First-principles data

formula	space group	case	observed	theory	remark	calculated band gap [eV]
ordered Sb2Se1.5Te1.5 (010)	Immm, #71	film 9.1 angstroms in thickness	bulk Sb2Se1.5Te1.5 (alloy): optical gap = 0.09 eV (optical properties)	HISS	-	0.00
FeCoNi2 (10-10)	P-3m1, #164	film 6.4 angstroms in thickness	-	HISS	-	0.00
CuAgIn2Sb2S8	Imm2, #44	-	-	r2SCAN+D3(BJ)	-	0.00
ScBi3Se6	P21/m	(010) surface, 6.0 Å film	-	HSE06 hybrid DFT	-	1.40
PbSnS2 (10-10)	P-3m1, #164	film 11.9 angstroms in thickness	bulk PbSnS2 (Pnma): optical gap = 1.05 eV	DFT (PBEsol)	doubtful: the cells may differ in a second way, such as a distortion that only some of them made, so their differences needn't come from the stated change	0.79
In3GaPSb3	Cm	-	-	r2SCAN meta-GGA	doubtful: the gap is so narrow that the bands may be crossed or inverted	0.09
Pu2Rh2In	P4/mbm, #127	-	-	PBEsol+SOC	-	0.00
CdAlAsSe (11-20)	R3m, #160	film 8.2 angstroms in thickness	-	HSE06 hybrid DFT	-	2.44
Ac2SiBr2	P-3m1, #164	two-dimensional crystal, 2 layers thick	-	rev-vdW-DF2	-	0.43
RbK4F5	C2/m	(100) surface, 11.0 Å film	-	HISS	-	6.43
Ca2LaAg2Ge2	-	film, in (11-20) orientation,, approximately 11 Å thick, indexed in the unit cell of the ordered structure	-	r2SCAN meta-GGA	-	0.00
α-LiNbWO6 (100)	-	film 9.4 angstroms in thickness	-	sX-LDA	-	4.20
ordered Hf0.5Ti0.5VN2	R3m, #160	-	-	PBEsol+DMFT	-	0.00
ordered Zn0.5Cd0.5Se2	P21/c, #14	-	-	HSE06@PBE	-	1.49
Zr2AuAg	I4/mmm	-	-	HISS	-	0.00
MnCu3N	Pm-3m, #221	-	-	HSE12s	-	0.00